OH-functionalized 4H-SiC(0001) with one group per top-layer Si atom, band of the O-H stretch of hydrogen-bonded OH bonded to Si (7 modes per cell) at the reacting site before the step O-H* + Hf(NMe2)4 → O-Hf(NMe2)3* + HNMe2, 1.0 nm² cell / r2SCAN+rVV10 (remark: an idealized termination) / intensity-weighted mean harmonic frequency 3645 cm-1 / harmonic wavenumber after deuteration (H → D) 2653 cm-1
amorphous In-Ga oxide (In:Ga = 3:1), O atom (bonded to 4 In; 3.90 Å from the defect) at an O vacancy (charge +2; the missing O was bonded to 4 In; nearest metals In at 2.5 Å, In at 2.6 Å, In at 2.7 Å, In at 2.8 Å and Ga at 2.9 Å) / r2SCAN (remark: such values missed their lab check; a learned potential made the glass) / ¹⁷O C_Q 2.70 MHz / asymmetry parameter of the nuclear quadrupole interaction 0.56
bilayer of GaSe-type In2SSe (S-In-In-Se from the bottom) on InSe in AbbA CbbC stacking, sites lettered from the bottom, anions in capitals, strained to a common lattice / LDA (remark: not checked against measurements) / VBM relative to the vacuum level above -5.752 eV / E_CBM − E_vac (top side) -4.687 eV
amorphous indium zinc oxide with an atomic In:Zn ratio of 2:1, O atom (bonded to 4 In; 3.99 Å from the defect) at an O vacancy (charge +2; the missing O was bonded to 3 In and 1 Zn; nearest metals In at 2.3 Å, In at 2.5 Å, In at 2.6 Å, In at 2.8 Å and Zn at 2.9 Å) / r2SCAN (remark: such values missed their lab check; a learned potential made the glass; includes a lasting rearrangement of the glass) / ¹⁷O C_Q -3.15 MHz / asymmetry parameter of the nuclear quadrupole interaction 0.69
bilayer of MoSiGeN4 (N-Si-N-Mo-N-Ge-N from the bottom) in AbBcBbA CaAbAaC stacking, sites lettered from the bottom, anions in capitals / r2SCAN+rVV10 (remark: not checked against measurements) / Γ-point valence band edge referenced to the upper vacuum level -5.812 eV / fraction of the VBM probability density in layer 1 from the bottom 1 % / fraction of the VBM probability density in layer 2 from the bottom 99 % / K-valley conduction band edge Ec relative to the vacuum level on the upper side -5.001 eV / layer 1 character of the conduction-band minimum (bottom layer = 1) 100 % / layer 2 character of the conduction-band minimum (bottom layer = 1) 0.00 %
Ge(111):H (1 H per topmost Ge), ordered monolayer of the alkene C12H7F17 (Ge-H* + R-CH=CH2 → Ge-CH2CH2R*, R = 1H,1H,2H,2H-perfluorodecyl), 2.89 molecules per nm², 2 per cell / r2SCAN+rVV10 on rev-vdW-DF2 geometries (remark: this kind of calculation missed its lab check; such changes were mostly too negative) / WF shift vs. uncoated substrate (flat-band vacuum-level step) 0.60 eV
polar o-phase of ZrO₂ (Pca2₁), clamped to the polar phase's (101) plane at +2% biaxial strain, in its own lowest orientation / r2SCAN+rVV10 (remark: not checked against measurements) / total energy difference with respect to the Pca2_1 ferroelectric film 0.0 meV per formula unit
bare Pt(111) surface, ordered monolayer of the amine C6H7N (R-NH2 → RNH2*, R = phenyl) / optB88-vdW on rev-vdW-DF2 geometries (remark: this kind of calculation missed its lab check; at one density or more, not every molecule is bonded to the surface) / surface coverage that minimizes the energy per molecule (out of 3.75, 4.28 and 5) 4.28 molecules/nm²
the sublimation 1/2 Er2(C2H12B2N)6(s) → ErB6C6H36N3(g) (C2H12B2N has SMILES [BH3-][N+]([BH3-])(C)C), molecular crystal, space group Pna21, 4 formula units per primitive cell, an ordered model of a disordered crystal / r2SCAN+rVV10//rev-vdW-DF2 (remark: the same calculation in rev-vdW-DF2 missed its lab check on differences between like compounds) / electronic sublimation energy (no vibrational corrections) 116.3 kJ mol⁻¹ / enthalpy of sublimation at 298 K, estimated as the static sublimation energy minus 2RT 111.4 kJ mol⁻¹
V_O defect in amorphous InGaZnO₄ generated with a cooling rate of 270 K/ps, mean over sites / r2SCAN + transition-state theory (remark: a learned potential made the glass; not checked against measurements; leaves out hops that are too fast for the theory, which lowers the mean) / log10(k/s⁻¹) for the lowest-barrier vacancy jump at 100 °C, q = +2 4.0
interstitial O in the SiO₂/Si(111) interface region, 0.7 Å into the Si from interface 2, bonded to 2 Si at charge 0, bonded to 2 Si at charge -2 / TASK (remark: one site in one model; one charge is only metastable; its rebonding leaves an atom further out short of a bond; its depth differs with its charge; the same calculation in HSE06 missed its lab check) / thermodynamic transition level ε(-1/-2) relative to the Si valence band maximum 1.23 eV
a shorted capacitor of polar (Pca21) Hf0.5Zr0.5O2 (001) between O-ended RuO2(100) electrodes, 8 cation planes thick, ordered alloy, rutile RuO2 strained to fit the film, abrupt single-domain model, polarization counted from cubic fluorite, with 1 O removed for each outermost cation at its top interface, polarized away from the top interface / LDA on r2SCAN+rVV10 geometries (remark: the same calculation in HSE06 missed its lab check; an electrode reconstructed; sensitive to spin) / Φn (P pointing away from the interface) 1.86 eV / electron injection barrier at the electrode to which the polarization points 1.44 eV / Φp (P pointing away from the interface) 2.12 eV / Schottky barrier for holes ΦBp (P toward the contact) 2.54 eV
CHNH₂ adsorbate on Mo₅Si₃(110), Si-terminated / rev-vdW-DF2 / shortest C-Si distance (adsorbate C, surface Si) 1.93 angstrom / shortest N-Mo distance (adsorbate N, surface Mo) 2.29 angstrom / d_C–H of the adsorbed species 1.10 angstrom / d_C–N of the adsorbed species 1.49 angstrom / d_N–H of the adsorbed species 1.03 angstrom
cubic Y₂O₃, (Ca_Y + N_O) complex, in its lowest form at each charge / DD-r2SCAN (remark: the supercell may bias an open shell's anisotropy; not checked against measurements) / lowest principal value of the elastic dipole tensor for q = -1, EF = E_VBM (positive = expansive) 4.3 eV / P2 (principal elastic dipole components ordered P1 ≤ P2 ≤ P3, positive = expansive), q = -1, EF = E_VBM 5.8 eV / largest principal elastic dipole component, q = -1, Fermi level referenced to and set at the VBM (positive sign for lattice dilation) 8.4 eV
clean GaAs(110), strained by −1.5% in its plane, reaction AsH3(g) → AsH2* + H* (dissociative adsorption; AsH2 goes to the Ga atom and H to the As atom) at two bonded surface atoms (bare Ga and bare As), 1.31 nm² cell / rev-vdW-DF2//r2SCAN+rVV10 (remark: r2SCAN+rVV10 missed its lab check on barriers) / barrier height referenced to the adsorbed state 1.08 eV / transition-state energy relative to the separated reactants 0.58 eV / reverse barrier 0.66 eV
amorphous indium gallium oxide with an atomic In:Ga ratio of 1:1, Ga atom (bonded to 4 O at 1.82 to 1.94 Å), defect-free, quenched sample 8 / r2SCAN with semicore states (remark: such values missed their lab check; a learned potential made the glass) / C_Q (e²qQ/h) of ⁷¹Ga -16.8 MHz